DFT results

ordered Sb2Se1.5S1.5 in P21/m, No. 11, (10-1)-oriented surface, Se-terminated, with Se beneath | r2SCAN+rVV10 | surface energy: 0.27 J/m²